{"compound": "Ni3Pt5Si4", "space_group": "C2", "method": "DFT (LDA)", "remark": "doubtful: it includes the strain energy of another functional's geometry", "energy relative to the I-42m ordering with 75% unlike pairs [meV per atom]": 17.50}